crystal; space group; case; theory; remark; result
Mo3Al; Pm-3n; Ag incorporated on the Al sublattice; r2SCAN; not checked against measurements; heat of solution of silver (references: bulk Ag and bulk Al) 2.63 eV
niobium carbide; Fm-3m; Ge incorporated on the C sublattice; optB86b-vdW on r2SCAN geometries; not checked against measurements; defect formation energy of dissolved Ge, carbon chemical potential from diamond, Ge from its bulk 3.57 eV
Ni_i in amorphous Nb2O5; -; charge 0, mean over cells' lowest sites; r2SCAN; "not checked against measurements; a learned potential made the glass; charge or spin leaves the guest in some cells; an electronic state is unsure"; "solution energy relative to bulk Ni 1.03 eV; incorporation energy relative to an isolated Ni atom -3.57 eV"
tantalum carbide; Fm-3m; Ca incorporated on the Ta sublattice; RPBE on r2SCAN geometries; not checked against measurements; heat of solution of calcium (references: bulk Ca and bulk Ta) 1.87 eV
tantalum nitride; P-62m; Si incorporated on the N sublattice, rich limits set by the pure elements or spontaneous vacancies, ignoring other compounds; RPBE on r2SCAN geometries; "not checked against measurements; may not be converged with the cell's size"; "solution energy of Si under Ta-rich conditions, relative to bulk Si 3.60 eV; solution energy of Si under N-rich conditions, relative to bulk Si 5.57 eV"
molybdenum mononitride; Pnma; B trapped at a vacancy of N, B next to 6 Mo, including the vacancy's formation, B taken from B2H6 with release of H2, removed N referred to the pure element; r2SCAN+rVV10 on rescaled r2SCAN geometries; "not checked against measurements; the defect's cell may have distorted, which slightly raises its energy"; "E_sol (no ZPE) 1.39 eV; ZPE-corrected solution energy (ZPE from r2SCAN) 1.07 eV"
Mo3Si; Pm-3n; Mn on Si's site, rich limits set by the pure elements or spontaneous vacancies, ignoring other compounds; optB86b-vdW on r2SCAN geometries; not checked against measurements; "solution energy of Mn under Mo-rich conditions, relative to bulk Mn 0.30 eV; solution energy of Mn under Si-rich conditions, relative to bulk Mn 1.52 eV"
IrAl; Pm-3m; W incorporated on the Al sublattice; PBEsol on r2SCAN geometries; "not checked against measurements; may not be converged with the cell's size"; heat of solution of tungsten (references: bulk W and bulk Al) 4.06 eV
a-Ga2O3; -; one Kr atom, at one cell's lowest site, centred 2.58 Å from the nearest atom of the undisturbed glass, closest contact Kr to O 2.89 Å; PBE0-D3(BJ) on r2SCAN+rVV10 geometries; "not checked against measurements; a learned potential made the glass"; insertion energy (from the gas phase, negative when bound) 0.52 eV
platinum dialuminide; Fm-3m; Os incorporated on the Pt sublattice, rich limits set by the pure elements or spontaneous vacancies, ignoring other compounds; optB86b-vdW on r2SCAN geometries; not checked against measurements; "solution energy of Os under Pt-rich conditions, relative to bulk Os 2.11 eV; solution energy of Os under Al-rich conditions, relative to bulk Os -0.55 eV"
Ta2AlC; P63/mmc; Re incorporated on the Ta sublattice; RPBE on r2SCAN geometries; not checked against measurements; heat of solution of rhenium (references: bulk Re and bulk Ta) 1.49 eV
dimolybdenum nitride; I41/amd; interstitial Cr atom; r2SCAN; "not checked against measurements; the host's order may not be its lowest; the perfect host can distort, which makes this less sure; the ideal crystal is unstable in this method"; solution energy of Cr relative to bulk Cr 4.54 eV
Nb4N3; I4/mmm; Ti incorporated on the Nb sublattice, the lowest of the inequivalent sites; RPBE on r2SCAN geometries; not checked against measurements; heat of solution of titanium (references: bulk Ti and bulk Nb) -1.12 eV
a-Hf2Si2O5N2; -; one triplet O2 molecule, at one cell's lowest site, centred 2.46 Å from the nearest atom of the undisturbed glass, closest contact O to O 2.52 Å; r2SCAN on r2SCAN+rVV10 geometries; "not checked against measurements; a learned potential made the glass; the search can miss sites where the gas takes an electron or reacts"; insertion energy (from the gas phase, negative when bound) 0.91 eV
Ga_i in amorphous Ru50Zr50; -; relaxed from the largest voids, mean over sites; RPBE on r2SCAN geometries; "not checked against measurements; a learned potential made the glass"; "solution energy relative to bulk Ga -0.52 eV; E_sol at the TS of the minimum-barrier hop (vs. bulk Ga) 0.52 eV"
Ti2AlN; P63/mmc; Y incorporated on the Al sublattice; r2SCAN; not checked against measurements; heat of solution of yttrium (references: bulk Y and bulk Al) 2.20 eV
Re_i in amorphous Ta75Si25; -; relaxed from the largest voids, mean over sites; PBEsol on r2SCAN geometries; "not checked against measurements; a learned potential made the glass"; solution energy relative to bulk Re 1.09 eV
TiTaN2; I41/amd; O trapped at a vacancy of Ti, O next to 1 Ti and 2 Ta and 3 N, including the vacancy's formation, O taken from O2 gas, removed Ti referred to the pure element; r2SCAN+rVV10 on rescaled r2SCAN geometries; "not checked against measurements; the real crystal is probably full of vacancies, unlike this ideal one"; "E_sol (no ZPE) 1.01 eV; ZPE-corrected solution energy (ZPE from r2SCAN) 1.08 eV"
Ta; Im-3m; interstitial Ar, most stable site, Ar next to 6 Ta, Ar taken from Ar gas; r2SCAN; not checked against measurements; "E_sol (no ZPE) 8.62 eV; zero-point-corrected energy of solution ΔE_sol 8.68 eV"
TaSi2; P6222; Cd on Ta's site; PBEsol on r2SCAN geometries; not checked against measurements; heat of solution of cadmium (references: bulk Cd and bulk Ta) 4.37 eV
copper dialuminide; I4/mcm; Ca incorporated on the Al sublattice, rich limits set by the pure elements or spontaneous vacancies, ignoring other compounds; optB86b-vdW on r2SCAN geometries; not checked against measurements; "solution energy of Ca under Cu-rich conditions, relative to bulk Ca -0.23 eV; solution energy of Ca under Al-rich conditions, relative to bulk Ca 0.01 eV"
ruthenium aluminide; Pm-3m; I trapped at a vacancy of Al, I next to 8 Ru and 6 Al, including the vacancy's formation, I taken from HI with release of H2, removed Al referred to the pure element; RPBE on rescaled r2SCAN geometries; not checked against measurements; "E_sol (no ZPE) 3.71 eV; ZPE-corrected solution energy (ZPE from r2SCAN) 3.74 eV"
osmium; P63/mmc; Sb substitutional; RPBE on r2SCAN geometries; not checked against measurements; solution energy of Sb relative to bulk Sb 2.41 eV
TiAlN2; I41/amd; In on Ti's site, an ordered alloy; optB86b-vdW on r2SCAN geometries; not checked against measurements; heat of solution of indium (references: bulk In and bulk Ti) 5.62 eV
Ta2N; P-31m; B trapped at a vacancy of Ta, B next to 5 Ta and 2 N, including the vacancy's formation, B taken from α-rhombohedral B, removed Ta referred to the pure element; r2SCAN; "not checked against measurements; a site further from the vacancy may bind it more"; E_sol (no ZPE) 2.57 eV
Ag_i in amorphous HfSiO4; -; charge +2, Fermi level at mid-gap, mean over cells' lowest sites; PBEsol on r2SCAN geometries; "not checked against measurements; a learned potential made the glass"; "solution energy relative to bulk Ag 3.19 eV; incorporation energy relative to an isolated Ag atom 0.10 eV"
IrO2; P42/mnm; K on Ir's site; RPBE on r2SCAN geometries; not checked against measurements; heat of solution of potassium (references: bulk K and bulk Ir) 2.08 eV
RhSi; Pnma; Ag on Rh's site; RPBE on r2SCAN geometries; not checked against measurements; heat of solution of silver (references: bulk Ag and bulk Rh) 2.23 eV
ScAl; Pm-3m; Na incorporated on the Sc sublattice; RPBE on r2SCAN geometries; not checked against measurements; heat of solution of sodium (references: bulk Na and bulk Sc) 1.47 eV
Au_i in amorphous Al2O3; -; charge +1, Fermi level at mid-gap, mean over cells' lowest sites; r2SCAN+rVV10 on r2SCAN geometries; "not checked against measurements; a learned potential made the glass"; "solution energy relative to bulk Au 2.46 eV; incorporation energy relative to an isolated Au atom -1.36 eV"
nickel monosilicide; Pnma; Cr incorporated on the Ni sublattice; RPBE on r2SCAN geometries; not checked against measurements; heat of solution of chromium (references: bulk Cr and bulk Ni) 1.09 eV
a-Na2Si2O5; -; one N2 molecule, at one cell's lowest site, centred 2.92 Å from the nearest atom of the undisturbed glass, closest contact N to Na 2.46 Å; PBE0-D3(BJ) on r2SCAN+rVV10 geometries; "not checked against measurements; a learned potential made the glass; bonds of the glass change"; insertion energy (from the gas phase, negative when bound) -0.29 eV